Calculated properties

optB88-vdW gives CaP4Ru4Sr3 (I4mm, No. 107) (remark: doubtful: the cell and its end members may not have kept one structure) an E_mix (ref. SrRuP and CaRuP, both P4/nmm) of 6.793 meV/atom.